Simulation summary

When Ag3Al7 in C2/m is calculated with DFT-PBEsol, the calculated VBM–CBM gap is 0.0 eV.